First-principles data

CuNb2S5O [P1, triclinic], uniaxially strained by +1.5% along [010]
functional: r²SCAN
remark: without LO-TO splitting
top optical phonon: 666 cm⁻¹

TiRh3 [Pm-3m], +3% uniaxial strain along [001], other dimensions held
functional: HSE
remark: without LO-TO splitting
top optical phonon: 220 cm⁻¹